With PET-OMat-S (machine-learned potential), we obtain for Nb3ZrSi2C6 (No. 156) a formation energy of 0.03 eV/atom.